DFT results

Compound  Space group  System  Method  Remark  Result
SiO2 on 4H-SiC(0001) and (000-1)  -  Si atom (bonded to 3 C at 1.94 to 1.96 Å and 1 Si at 2.59 Å; 1.6 Å from the defect's centre; 0.5 Å into the 4H-SiC from the interface at the Si face (0001) of 4H-SiC) at an O vacancy with added F (charge -1; 0.8 Å into the amorphous SiO2 from the interface at the Si face (0001) of 4H-SiC) in a stack  HSE06 ΔSCF  atoms' shifts narrowly missed their lab check; one small model of the interface; the passivant doesn't stay bonded at the defect; the frozen core made Si's shifts 12% too large in test molecules  ΔE_B(Si 2p) relative to the mean E_B inside the 4H-SiC without the defect -0.32 eV
coherently strained Si0.5Ge0.5 on (001) silicon  -  Si atom (bonded to 2 Si at 2.35 to 2.41 Å and 1 Ge at 2.40 Å; 2.1 Å from the defect's centre; 6.2 Å into the Si0.5Ge0.5 from the interface) at a Ge vacancy (charge -1; spin moment 1 μB; 4.9 Å into the Si0.5Ge0.5 from the interface) in a stack  PBEsol ΔSCF on HSE06 geometries  atoms' shifts narrowly missed their lab check; one small model of the interface; the mean of any spin-split line; the frozen core made Si's shifts 12% too large in test molecules  Si 2p CLS vs. the mean BE in the defect-free Si0.5Ge0.5 interior -0.67 eV
film of SiO2 on (110) Si0.75Ge0.25 fully strained to Si  -  Si atom (bonded to 4 O at 1.57 to 1.74 Å; 2.3 Å from the defect's centre; 2.3 Å into the amorphous SiO2 from the interface) at interstitial H (charge +1; 1.2 Å into the amorphous SiO2 from the interface) in a stack  r²SCAN ΔSCF on HSE06 geometries  atoms' shifts narrowly missed their lab check; one small model of the interface; the frozen core made Si's shifts 12% too large in test molecules  Si 2p chemical shift relative to the same atom in the absence of the defect 1.34 eV
SiO2 on Si(001) under 1.5% biaxial tension  -  Si atom (bonded to 4 Si at 2.36 to 2.63 Å; 2.1 Å from the defect's centre; 3.4 Å into the Si from the interface) at a Si vacancy (charge -1; spin moment 1 μB; 2.1 Å into the Si from the interface) in a stack  PBEsol ΔSCF on HSE06 geometries  atoms' shifts narrowly missed their lab check; one small model of the interface; the mean of any spin-split line; atoms move off their sites; the frozen core made Si's shifts 12% too large in test molecules  Si 2p chemical shift relative to the same atom in the absence of the defect -0.78 eV
HfO2/SiO2/Si0.75Ge0.25(001) (channel strained to Si)  -  Si atom (bonded to 1 H at 1.47 Å, 2 Si at 2.34 to 2.35 Å and 1 Ge at 2.39 Å; bonded to the added H; 1.5 Å into the Si0.75Ge0.25 from the Si0.75Ge0.25/SiO2 interface at the channel's upper face) at a Si vacancy with added 4 H (charge 0; 3.0 Å into the Si0.75Ge0.25 from the Si0.75Ge0.25/SiO2 interface at the channel's upper face) in a stack  HSE06 ΔSCF  atoms' shifts narrowly missed their lab check; one small model of the interface; the alloy is an ordered stand-in; the frozen core made Si's shifts 12% too large in test molecules  Si 2p chemical shift relative to the same atom in the absence of the defect -0.08 eV
(001) silicon with HfO2 over an interlayer of SiO2  -  Si atom (bonded to 1 H at 1.60 Å, 2 O at 1.67 to 1.75 Å and 2 Si at 2.32 to 2.38 Å; bonded to the added H; 0.5 Å into the Si from the Si/SiO2 interface at the channel's upper face) at interstitial H (charge -1; 0.9 Å into the Si from the Si/SiO2 interface at the channel's upper face) in a stack  r²SCAN ΔSCF on HSE06 geometries  atoms' shifts narrowly missed their lab check; one small model of the interface; the frozen core made Si's shifts 12% too large in test molecules  Si 2p chemical shift relative to the same atom in the absence of the defect -1.15 eV
m-HfO2(001)/a-SiO2 heterostructure  -  Si atom (bonded to 3 O at 1.65 to 1.66 Å and 1 Si at 2.42 Å; 1.4 Å from the defect's centre; 5.2 Å into the amorphous SiO2 from the interface) at an O vacancy (charge 0; 6.2 Å into the amorphous SiO2 from the interface) in a stack  PBEsol ΔSCF on HSE06 geometries  atoms' shifts narrowly missed their lab check; one small model of the interface; the frozen core made Si's shifts 12% too large in test molecules  Si 2p chemical shift relative to the same atom in the absence of the defect -0.63 eV; Si 2p ΔBE, initial-state part (with defect minus without, same atom) -0.20 eV; contribution of final-state screening to the silicon 2p XPS shift compared with the same atom without the defect -0.43 eV
SiO2/Si3N4 stack  -  Si atom (bonded to 1 O at 1.79 Å and 4 N at 1.79 to 2.00 Å; bonded to the added O; 3.2 Å into the amorphous Si3N4 from the interface) at interstitial O (charge -2; 2.6 Å into the amorphous Si3N4 from the interface) in a stack  r²SCAN ΔSCF on HSE06 geometries  atoms' shifts narrowly missed their lab check; one small model of the interface; the frozen core made Si's shifts 12% too large in test molecules  Si 2p chemical shift relative to the same atom in the absence of the defect -0.94 eV
SiO2 on (1-100)-oriented GaN  -  Si atom (bonded to 3 O at 1.59 to 1.71 Å and 1 N at 1.73 Å; 3.1 Å from the defect's centre; 0.9 Å into the amorphous SiO2 from the interface) at a Ga dangling bond (backed by three N) with added H (charge +2; 0.3 Å into the amorphous SiO2 from the interface) in a stack  PBEsol ΔSCF on HSE06 geometries  atoms' shifts narrowly missed their lab check; one small model of the interface; the passivant doesn't stay bonded at the defect; a bond of the stack has broken; the defect has rebonded away from its first site; the frozen core made Si's shifts 12% too large in test molecules  Si 2p chemical shift relative to the same atom in the absence of the defect 1.88 eV; Si 2p ΔBE, initial-state part (with defect minus without, same atom) 1.90 eV; contribution of final-state screening to the silicon 2p XPS shift compared with the same atom without the defect -0.02 eV
Al0.25Ga0.75N/Si3N4 heterostructure formed on the polar surfaces of Al0.25Ga0.75N  -  Si atom (bonded to 4 N at 1.66 to 1.76 Å; 3.4 Å from the defect's centre; 3.3 Å into the amorphous Si3N4 from the interface at the N face (000-1) of Al0.25Ga0.75N) at an N vacancy (charge -1; 4.0 Å into the amorphous Si3N4 from the interface at the N face (000-1) of Al0.25Ga0.75N) in a stack  PBEsol ΔSCF on HSE06 geometries  atoms' shifts narrowly missed their lab check; one small model of the interface; a bond of the stack has broken; the frozen core made Si's shifts 12% too large in test molecules  ΔE_B(Si 2p) referenced to the average line position inside the a-Si3N4 layer without the defect -0.90 eV; Si 2p initial-state shift with respect to the average binding energy in the interior of the amorphous Si3N4 without the defect -0.87 eV; Si 2p final-state shift, referenced to the mean peak position in the interior of the pristine amorphous Si3N4 -0.03 eV
a-SiO2 on a-InGaZnO4 (model 2)  -  Si atom (bonded to 4 O at 1.58 to 1.79 Å; 5.2 Å from the defect's centre; 4.5 Å into the amorphous SiO2 from the interface) at an O vacancy with added 2 H (charge +4; 0.2 Å into the amorphous SiO2 from the interface) in a stack  r²SCAN ΔSCF on HSE06 geometries  atoms' shifts narrowly missed their lab check; one small model of the interface; atoms move off their sites; the passivant doesn't stay bonded at the defect; the frozen core made Si's shifts 12% too large in test molecules  ΔE_B(Si 2p) referenced to the average line position inside the a-SiO2 layer without the defect 2.27 eV
4H-silicon carbide  -  Mg(Si)–V(C), 4H polytype, charge -2, on the C site with 4 Si at 1.88 to 1.90 Å and the Si site with 4 C at 1.88 to 1.89 Å, atom: Si with 3 C at 1.90 to 1.93 Å, 1.9 Å from the defect  PBEsol ΔSCF on r²SCAN geometries  such values missed their lab check; the frozen core may make Si's shifts 10 to 20% too large  ΔE_B(Si 2p) relative to the same site in the perfect lattice -1.83 eV; ΔE_B(Si 2p) relative to the perfect-crystal Si site average -1.81 eV
monoclinic ZrO2  P21/c  Ga on Zr's site next to Si on Zr's site, charge -1, atom: Si with 4 O at 1.65 to 1.68 Å, part of the defect  PBEsol ΔSCF on r²SCAN geometries  such values missed their lab check; the frozen core may make Si's shifts 10 to 20% too large  Si 2p core-level binding energy shift relative to substitutional Si on the Zr site in charge state 0 -0.54 eV
a-Al2O3 on a-SiO2  -  Si atom (bonded to 4 O at 1.58 to 1.65 Å; 3.1 Å from the defect's centre; 6.1 Å into the amorphous SiO2 from the other interface) at an O vacancy (charge +2; 4.8 Å into the amorphous SiO2 from the interface) in a stack  r²SCAN ΔSCF on HSE06 geometries  atoms' shifts narrowly missed their lab check; one small model of the interface; atoms move off their sites; the frozen core made Si's shifts 12% too large in test molecules  ΔE_B(Si 2p) referenced to the average line position inside the a-SiO2 layer without the defect 1.05 eV
Si4O5N2 on (001)-oriented Si  -  Si atom (bonded to 2 O at 1.64 to 1.69 Å and 2 N at 1.69 to 1.77 Å; bonded to the added N; 1.7 Å into the amorphous Si4O5N2 from the interface) at an O vacancy with added NH (charge 0; 0.2 Å into the amorphous Si4O5N2 from the interface) in a stack  r²SCAN ΔSCF on HSE06 geometries  atoms' shifts narrowly missed their lab check; one small model of the interface; the frozen core made Si's shifts 12% too large in test molecules  Si 2p chemical shift relative to the same atom in the absence of the defect -0.44 eV